Calculated properties

CaNi₆P₄ (P6̄m2) | r2SCAN | shear modulus μ: 69.1 GPa | Young modulus: 183 GPa | Poisson ratio (ν): 0.32 | crystallographic density D_x: 6.41 g/cm^3 | incompressibility K: 174 GPa | A^U: 0.02
Ba3NdRu2O9 (P63/m) | r2SCAN | shear modulus μ: 45.0 GPa | Young modulus: 120 GPa | Poisson ratio (ν): 0.34 | crystallographic density D_x: 6.55 g/cm^3 | incompressibility K: 123 GPa | A^U: 0.20
Zn2OS (I-42d) | r2SCAN | shear modulus μ: 38.9 GPa | Young modulus: 104 GPa | Poisson ratio (ν): 0.34 | crystallographic density D_x: 4.88 g/cm^3 | incompressibility K: 108 GPa | A^U: 1.4
TiRh₇ (Fm3̄m) | r2SCAN | shear modulus μ: 153 GPa | Young modulus: 385 GPa | Poisson ratio (ν): 0.26 | crystallographic density D_x: 11.5 g/cm^3 | incompressibility K: 268 GPa | A^U: 0.40